| Crystal | Space group | System | Method | Result |
|---|---|---|---|---|
| cubic RhPb2 | Fm-3m | - | WC | density of states within about 0.2 eV of the Fermi level 0.516 states/eV per atom; mean Fermi velocity 7.257 10⁵ m/s |
| orthorhombic MoAl | Pmma | - | WC | density of states within about 0.2 eV of the Fermi level 0.561 states/eV per atom; mean Fermi velocity 5.206 10⁵ m/s |
| Sr2Pd3Ag4 | Fmmm | - | r²SCAN | density of states within about 0.2 eV of the Fermi level 0.293 states/eV per atom |
| Mo2TaNbAs6 | Cm | at 12 GPa | HSE06 | density of states within about 0.2 eV of the Fermi level 0.267 states/eV per atom |
| tetragonal CoNb6 | I4/mmm | - | TASK | density of states within about 0.2 eV of the Fermi level 0.975 states/eV per atom |
| Ba2MgCd4Al3 | P-4m2 | - | WC | density of states within about 0.2 eV of the Fermi level 0.615 states/eV per atom |
| LuNi5 | P6/mmm | - | r²SCAN | density of states within about 0.2 eV of the Fermi level 0.739 states/eV per atom; spin polarisation near the Fermi level -53.81 %; largest spin moment on one atom 0.510 μB |
| tetragonal FePd6Pt | P4/mmm | - | r²SCAN | density of states within about 0.2 eV of the Fermi level 0.932 states/eV per atom; spin polarisation near the Fermi level -48.44 %; largest spin moment on one atom 3.515 μB |
| rhombohedral NiCu4Al2 | R-3m | - | PBEsol | density of states within about 0.2 eV of the Fermi level 0.374 states/eV per atom |
| delta-Pd2Al3 | P-3m1 | +2% strain applied along the [1-100] axis | PBEsol | density of states within about 0.2 eV of the Fermi level 0.235 states/eV per atom; energy relative to the unstrained cell 3.221 meV/atom; uniaxial stress, positive in tension 3.271 GPa |
| tetragonal La2Au3AlSn4 | P-4m2 | - | PBEsol | density of states within about 0.2 eV of the Fermi level 0.283 states/eV per atom |
| trigonal La2Au6Zn | P-3m1 | - | optB88-vdW | density of states within about 0.2 eV of the Fermi level 0.423 states/eV per atom |